Crystal; Space group; System; Theory; Remark; Result
[Rh(SO₄)(H₂O)₅]+ (solvent: water); -; "octahedral, singlet, ligand bound by 1 sulfuryl O; ligand, in any protonation state: sulfate"; ωB97M-V/SMD//B3LYP-D4 with no outer waters; -; "Wiberg bond order from Rh to the ligand's sulphuryl O 0.46; smallest Rh–O(water) Wiberg bond index (WBI) 0.31; largest Wiberg index between rhodium and any aqua ligand 0.39"
hafnium nitride; Fm3̄m, cubic; tin substitutional on nitrogen; r2SCAN; not checked against measurements; heat of solution of tin (references: bulk Sn, N₂) 10.96 eV
hexagonal gallium nitride; -; strontium substitutional on gallium, charge -1, atom: Ga with 4 N at 1.88 to 1.98 Å, 3.2 Å from the defect; PBEsol ΔSCF on r2SCAN geometries; such values missed their lab check, which had only other elements; binding-energy shift of the Ga 2p photoemission peak from its position in the defect-free material -0.50 eV
H₃O⁺-mediated Ge–Si bond hydrolysis in GeH(SiH₃)(OH)–SiH₃ (SiGe cluster model) in aqueous solution; -; 3 further explicit waters, etchant at 1 mol/L, an alternative to the lowest path found, dissociative path; LC-ωPBE-D3(BJ)/SMD//B3LYP-D4; "this method missed its lab check; rough, as a constrained structure stands in for a saddle; probably too high, as the hydronium must stay beside the bond; ωB97M-V's barriers for Ge and SiGe are far above those from measured etch rates"; Δ‡G at 25 °C (greatest increase from the reactants or any preceding local minimum) 205.5 kJ/mol
Ge(100)-(2×1), with one OH and one H on each dimer, and every OH on the same side of the row; -; "surface Ge atom (bonded to H and 2 Ge, and to F of the adsorbate; 1.6 Å below the adsorbate-free surface's top heavy atom) beside reacted ClF3 (split into ClF (with no bond to the surface) and 2 × F (on Ge)), coverage 0.78 per nm²"; r2SCAN on r2SCAN+rVV10 geometries; other products may be lower; "Bader atomic charge q(Ge) in the electronic ground state 0.99 e; Q_Bader of Ge (final state, incl. core-hole charge) 0.86 e"
SiO₂/Si₀.₇₅Ge₀.₂₅(001) strained to Si; -; "Ge atom (bonded to 3 Si at 2.42 to 2.59 Å and 1 Ge at 2.43 Å; 3.6 Å from the defect's centre; 6.5 Å into the Si0.75Ge0.25 from the other interface) at a Si vacancy (charge -1; spin moment 1 μB; 8.9 Å into the Si0.75Ge0.25 from the interface) in a stack"; HSE06 ΔSCF; "atoms' shifts narrowly missed their lab check; one small model of the interface; the alloy is an ordered stand-in; the mean of any spin-split line"; Ge 2p XPS chemical shift relative to the average binding energy inside defect-free Si₀.₇₅Ge₀.₂₅ -0.49 eV
α-AlF3(01-12) with one added AlF3 unit; -; ligand transfer F* + Ga(CH3)3 → CH3* + GaF(CH3)2, which hands CH3 to the added Al atom (originally bonded to 5 F), 1.92 nm² cell; r2SCAN+rVV10; the saddle covers only part of the step; "interatomic C-Al distance in the activated complex (bond made by the reaction) 2.44 Å; interatomic Ga-F distance in the activated complex (bond made by the reaction) 2.07 Å; gallium-carbon distance in the transition-state geometry, for the bond that breaks 2.08 Å; fluorine-aluminum distance in the transition-state geometry, for the bond that breaks 1.72 Å; lower bound on the imaginary-mode wavenumber of the transition state 83 cm-1"
reaction MoO2(acac)2* → MoO2(acac)* + acac* on Mo(110) precovered with 14.3 Zn per nm²; -; 1.75 nm² cell, acac: acetylacetonate; harmonic transition-state theory on RPBE//rev-vdW-DF2; "DFT didn't follow the whole path; may be too fast, as any rise to the separated fragments isn't counted"; log₁₀ of the surface reaction probability per collision from the gas phase at 300 °C -17.7
m-HfO₂(1̄11) (clean); -; "reaction WF5* → WF4* + F* (further dissociation; following WF6 → WF5* + F*; the grafted W is bonded to two O of the surface), 1.31 nm² cell"; RPBE//r2SCAN+rVV10; "not checked against measurements; the saddle may be that of another motion"; "forward reaction barrier, E_a,fwd -0.16 eV; reverse barrier 1.04 eV; overall activation energy, largest rise from any state to a later one 0.00 eV"
[In(C₂HO₄)(H₂O)₅]2+ (solvent: water); -; "octahedral, singlet, ligand bound by 1 carboxyl O, protonated at carboxyl O; ligand, in any protonation state: oxalate"; ωB97M-V/SMD//B3LYP-D4 with no outer waters; -; "IAO charge on In 1.72 e; IAO charge of oxalate -0.64 e; mean net charge per inner-sphere water molecule in the intrinsic atomic orbital basis 0.18 e; max q_IAO(H) 0.449 e"
the reaction Zr(CH3O)(MeCp)2(CH3)* → Zr(cyclo[C(CH3)CHCCHCH])(CH3O)(MeCp)(CH3)* + H* on Al-terminated D023-ZrAl3(110); -; -; harmonic transition-state theory on rev-vdW-DF2; this method missed its lab check on barriers; "log10 of the rate constant of the forward reaction in s⁻¹ at 200 °C 5.1; log10 of the rate constant of the forward reaction in s⁻¹ at 300 °C 6.5; log10 of the rate constant of the forward reaction in s⁻¹ at 400 °C 7.5; log10 of the reverse rate coefficient in s⁻¹ per surface site at 300 °C, for unit coverages of the reacting species 2.1; log₁₀ of the surface reaction probability per collision from the gas phase at 300 °C -2.7"
rutile tin dioxide; P4₂/mnm, tetragonal; defect pair of a tin monovacancy and a tantalum substitutional on tin, charge -2, spin 1/2, about C1 symmetry; HSE06; -; "total net spin on oxygen atoms 1.01 electrons; total net spin on tin atoms -0.01 electrons; total net spin on tantalum atoms 0.00 electrons"
β-gallium oxide; -; arsenic substitutional on gallium, on the Ga site with 6 O neighbours at a mean 2.00 Å, net spin 1 μB at charge +1 and 0 μB at charge 0, in a metastable form at charge +1; HISS; "one charge is never the lowest (negative U); the host also self-traps holes; such barriers missed their lab check, and real ones can be far lower"; "hole capture barrier E_b (classical, CCD, initial charge state q = 0) 0.77 eV; activation barrier for capture of a hole at charge 0, Marcus model 0.48 eV"
polar o-phase HfO₂ (Pca2_1) doped with Ca on 3.12% of cation sites, with 1.56% of the O sites vacant for charge compensation and a further 3.12% vacant uncompensated; -; stress-free, one quasi-random Hf31CaO61 cell, uniform polarization reversal with oxygen crossing the cation planes, through Pbcm; LDA; not checked against measurements; "polarization switching barrier 152.1 meV per formula unit; reaction energy of polarization switching, E_final − E_initial, without dopant rearrangement 13.9 meV per formula unit; spontaneous polarisation along c, taken as half the switched charge 65.7 μC/cm²"
reaction H₂O₂ + Al(OH)₂(AsH₂)(H₂O) → H₂O + Al(OH)₂(OAsH₂)(H₂O) in aqueous solution; -; undissociated molecules at 1 mol/L in pure water, no explicit solvent; PBE0-D3(BJ)/SMD//B3LYP-D4; checked against only a few measurements; reaction Gibbs energy Δ_rG at 25 °C -373.9 kJ/mol
NH₃ on Al/Co-terminated CoAl(110) with 6.6 preadsorbed Al(CH₃) per nm²; -; 0.91 nm² cell; r2SCAN+rVV10//rev-vdW-DF2; "the same calculation in rev-vdW-DF2 missed its lab check on clean surfaces; the slab's lower magnetic state isn't used"; "adsorption energy (negative values indicate binding) -0.46 eV; change in E_ads with respect to the pristine surface (positive = less strongly bound) 0.67 eV"